Calculated properties

Crystal & Symmetry & Method & Result \\
\hline
Y3Cu4Si4(121) surface & Immm & DFT (r2SCAN) & vacuum work function 3.90 eV \\
Fm-3m CaF2(110) on Immm Sr2PdO3(001) & - & r2SCAN+rVV10 with HSE06 band edges & valence band step from Sr2PdO3 to CaF2 -4.29 eV; conduction band step from Sr2PdO3 to CaF2 3.17 eV \\